Calculated properties

Formula & Space group & System & Method & S (600 K, doping 1e+18 cm⁻³) [uV/K] & S (600 K, doping 1e+19 cm⁻³) [uV/K] & S (600 K, doping 1e+20 cm⁻³) [uV/K] & S (600 K, doping 1e+21 cm⁻³) [uV/K] \\
\hline
Ag2S & Cmcm & holes & HSE06 with spin–orbit coupling & 719 & 521 & 324 & 145 \\